{"formula": "hydrogen-terminated germanium (110) with one Ge-H bond per top-layer atom", "case": "etch step (*Ge)(*GeH)2Ge(NH2) + H2O(g) → (*Ge)(*GeH)Ge(NH2)(OH) + *GeH2 (H2O breaking the Ge-Ge chain bond), 1.36 nm² supercell", "xc": "HSE06-D3(BJ)//r2SCAN+rVV10", "remark": "its k-points omit Γ, so the gap may be too wide", "calculated thin-slab bandgap (before the etch step, surface states included) [eV]": 2.47, "highest occupied level of the slab relative to the vacuum level before reaction [eV]": -5.24, "position of the slab's lowest empty level prior to reaction, with the vacuum level set to zero [eV]": -2.77, "calculated thin-slab energy gap at the reaction saddle point, taking surface states into account [eV]": 2.36, "calculated HOMO–LUMO gap of the thin slab with the reaction products adsorbed, including surface states [eV]": 2.41}
{"formula": "antipolar o-HfO₂ (Pbca) with 3.12% of cation sites occupied by Al and 3.12% by P", "case": "fully relaxed, single Hf₃₀AlPO₆₄ SQS", "xc": "r2SCAN+rVV10", "average Bader charge of Al [e]": 2.60, "average Bader charge of Hf [e]": 2.73, "average Bader charge of P [e]": 3.83, "average Bader charge of O [e]": -1.38}